DFT results

MS-B86bl gives barium copper arsenide (BaCuAs) [P-6m2, hexagonal] a volume of 25.2 Å³ per atom.
PBEsol+DMFT gives a Pb atom occupying a Si lattice site (Pb(Si)) in C54 titanium disilicide [Fddd, orthorhombic] (site fraction 1/24) a largest lasting moment of a d shell in the paramagnet of 0.105 μB and a largest instantaneous moment of a d shell of 1.645 μB.
r2SCAN gives ordered Hf0.75Zr0.25O2 [Pm, monoclinic] a volume of 9.9 Å³ per atom.
MACE-MPA-0 (machine-learned potential) predicts that Ti5O2 [C2/c] (remark: without LO-TO splitting) has a highest zone-center phonon frequency of 360 cm⁻¹.
PBEsol predicts that Sr2YSbO6 [R-3, rhombohedral] (remark: without LO-TO splitting) has a highest zone-center phonon frequency of 735 cm⁻¹.
PET-MAD-S 1.6 (machine-learned potential) predicts that a Ca atom occupying a La lattice site (Ca(La)) in intermetallic La3Pt4 [R-3, rhombohedral] (site fraction 1/12) has a substitution energy of 0.81 eV.
r2SCAN gives a neutral Sn-on-Se antisite (Sn(Se)) (next to 2 Ge and 1 Sn) in a sheet of Ge6SnSe8 (supercell size: 30 atoms) an ionization potential of 5.03 eV.
PBEsol gives lanthanum manganese nitride (La3Mn2N5) [Immm, orthorhombic] (remark: not the ground state) a lattice constant a of 3.607 Å, a lattice constant b of 3.746 Å, a lattice constant c of 20.40 Å, a density of 7.188 g/cm³, a mean distance to the nearest neighbour of 2.100 Å and a shortest distance between two atoms of 1.873 Å.
HSE06 predicts that a Te atom occupying a Cu lattice site (Te(Cu)) in stannite copper zinc tin selenide (site fraction 1/8) (remark: doubtful: a missing or small moment may come from starting with too little spin, or none) has a calculated gap between filled and empty levels of 0.000 eV.
r2SCAN gives the neutral O vacancy (Vac(O)) (next to 1 Nb) in niobium vanadium oxide (NbVO5) [P4/nmm, tetragonal] (supercell size: 28 atoms) a calculated widest gap near the Fermi level of 2.191 eV and a calculated gap between filled and empty levels of 0.000 eV.
HSE06 predicts that the (010) ordered PbSe0.6Te0.4 surface [Immm, orthorhombic] (slab thickness = 12.5 Å) has an electron affinity of 3.37 eV.
HSE06 predicts that the (100) surface of HfTiCu [P4/nmm] (7.6 Å film) has a calculated band gap of 0.00 eV.
r2SCAN gives the (11-20) surface plane of zirconium palladium oxide (ZrPd2O6) [P-31m, trigonal] (slab thickness = 10.2 Å) a surface energy of 1.76 J/m².
r2SCAN predicts that the neutral Co vacancy (V(Co)) (site 1 of 5) in iron cobalt germanide (FeCo14Ge) [P4/mmm, tetragonal] (vs. pure elements, 32 atoms/cell) has a formation energy of 2.07 eV.
rVV10 gives a neutral vanadium-on-Te antisite (site 2 of 4) in tungsten molybdenum vanadium telluride (WMo2VTe8) [Pmm2, orthorhombic] (supercell size: 24 atoms) (remark: doubtful: the cells may be in different spin or electronic states, so their differences needn't come from the stated change) a spin polarisation near the Fermi level of -17.94 %, a net spin moment of the cell of 1.021 μB and a largest spin moment on one atom of 0.683 μB.
SOGGA predicts that intermetallic Au8ZnAl2 [P-1, triclinic] (remark: doubtful: it includes the strain energy of another functional's geometry) has a formation energy of -0.23 eV per atom.
MS1 predicts that the (101) surface of AgPbSeF [P4/nmm] (11.2 Å film) has an ionization potential of 5.05 eV.
HSE06 predicts that La4Fe3CoSn4N4 [I-42m, tetragonal] has a calculated band gap of 0.00 eV.
r2SCAN gives a neutral Pb self-interstitial (Pb(i)) in strontium calcium lead telluride (SrCaPb2Te4) [P2/m, monoclinic] (supercell size: 32 atoms) a largest shift of a host atom of 1.441 Å.
rev-vdW-DF2 predicts that the (001) surface plane of yttrium scandium nitride (YScN2) [I4_1/amd, tetragonal] (slab thickness = 7.0 Å) (remark: doubtful: it includes the strain energy of another functional's geometry) has a surface energy of 1.28 J/m².
r2SCAN gives the (110) intermetallic Ta2Pt surface [I4/mmm, tetragonal] (slab thickness = 9.9 Å) a surface energy of 2.90 J/m².
EAM (force field) predicts that Co3Ag3Cu [R3m] has a volume of 14.1 Å³ per atom.
HSE06 predicts that the (100) surface plane of tantalum tungsten boride (Ta2WB2) [P4/mbm, tetragonal] (slab thickness = 9.1 Å) has a calculated band gap of 0.00 eV.
HSE03 gives the (100) intermetallic SrMgPtGa2 surface [Imm2, orthorhombic] (slab thickness = 4.4 Å) (remark: doubtful) a density of states within about 0.2 eV of the Fermi level of 0.535 states/eV per atom.